First-principles data

* Si2C (P3m1), at 2 GPa: DFT (PBEsol) calculated band gap 0.00 eV
* HfZrO4 (Pc), at 7.5 GPa: DFT (PBEsol) calculated band gap 4.09 eV